DFT results

Ge2Bi2S5 (Cm) | DFT (r2SCAN) | hole conductivity effective mass (directional harmonic mean): 0.609 m_0
ZnGaF$_5$ (Immm), uniaxial strain ε = -3% along [100] | DFT (PBEsol) | hole conductivity effective mass (directional harmonic mean): 1.930 m_0 | longitudinal stress in uniaxial tension (+) or compression (−): -8.466 GPa
CsIrS2 (P63/mmc) | DFT (r2SCAN) | hole conductivity effective mass (directional harmonic mean): 0.843 m_0 | G$_H$: 43.22 GPa | Hill Young's modulus E$_H$: 109.0 GPa | elastic stiffness coefficient c$_{11}$: 164.9 GPa | elastic stiffness coefficient c$_{12}$: 57.56 GPa
La2TaNbN4O2 (Pm), on the lattice of Y2TaNbN4O2 | HLE16 (remark: doubtful) | hole conductivity effective mass (directional harmonic mean): 1.958 m_0
C$_{10}$Br$_8$N$_2$ (P2$_1$/c), P = 2 GPa | rVV10 (remark: doubtful) | hole conductivity effective mass (directional harmonic mean): 2.341 m_0
C$_4$H$_{12}$Br$_6$O$_4$Ta$_2$ (P$\bar{1}$), (001) biaxial strain, ε = -3% | rVV10 | hole conductivity effective mass (directional harmonic mean): 2.714 m_0 | E(ε) − E(0): 3.011 meV/atom | mean in-plane stress (negative in compression): -1.218 GPa
AgAl3P2Se2 (P-4m2), on the lattice of AgAl3As2Se2 | DFT (PBEsol) (remark: doubtful) | hole conductivity effective mass (directional harmonic mean): 0.444 m_0
Ca$_3$GeO$_5$ (P$\bar{4}$3m), at the lattice parameters of Sr$_3$GeO$_5$ | AK13 (remark: doubtful) | hole conductivity effective mass (directional harmonic mean): 2.584 m_0
C7Br9N (Fdd2) | r2SCAN+D3(BJ) (remark: doubtful) | hole conductivity effective mass (directional harmonic mean): 5.168 m_0
LuScO$_3$ (R3m), at the lattice parameters of GaScO$_3$ | DFT (PBEsol) | hole conductivity effective mass (directional harmonic mean): 1.054 m_0
SeO$_2$ (C2/c) | rMS-RPBEl | hole conductivity effective mass (directional harmonic mean): 1.643 m_0
MgCdZnSe$_3$ (P6$_3$mc), P = 6 GPa | PBEsol+U | hole conductivity effective mass (directional harmonic mean): 0.373 m_0
C$_{34}$H$_{20}$F$_4$O$_2$ (P$\bar{1}$), P = 3 GPa | r2SCAN+D3(BJ) (remark: doubtful) | hole conductivity effective mass (directional harmonic mean): 1.360 m_0
Rb$_2$MnBr$_4$ (Fmmm), uniaxial strain ε = -1% along [001] | DFT (PBEsol) | hole conductivity effective mass (directional harmonic mean): 1.339 m_0 | largest on-site spin moment: 4.178 μB | E(ε) − E(0): 0.363 meV/atom | longitudinal stress in uniaxial tension (+) or compression (−): -0.309 GPa
TlIF$_6$ (R$\bar{3}$m) | DFT (LDA) | hole conductivity effective mass (directional harmonic mean): 3.368 m_0
NaLiZnO$_2$ (P3m1), uniaxial strain ε = -2.4% along [0001] | TASK | hole conductivity effective mass (directional harmonic mean): 1.521 m_0